Simulation summary

Compound & Symmetry & Case & Theory & Remark & Result \\
\hline
Ag3 As2 O8 Sc1 & C2/m & S-on-O substitution (site 1 of 3), substitution level 1/16 & HSE06 hybrid DFT & - & theoretical maximum gap around the Fermi energy 2.162 eV; theoretical ε(lowest unoccupied) − ε(highest occupied) 2.162 eV \\
Hf3ZrCo4 & R-3m & neutral Hf vacancy (site 2 of 2), 32-atom cell & DFT (PBEsol) & - & near-Fermi-level density of states (DOS, window half-width ≈ 0.4 eV) 0.869 states/eV per atom; spin polarization near E_F -0.82 %; M_tot per cell 5.8 μB; maximum local spin moment 0.756 μB \\
ZrBrCl & - & neutral Br-on-Cl antisite in a sheet, 36-atom cell & r2SCAN meta-GGA & - & valence band maximum below the vacuum level 4.62 eV \\
Ba1 Ir1 O6 Sc1 & P312 & neutral H in an interstitial position, 27-site supercell, all Δμ = 0 relative to the elemental phases & DFT-LDA & doubtful: it includes the strain energy of another functional's geometry & defect formation enthalpy ΔH_f -1.63 eV \\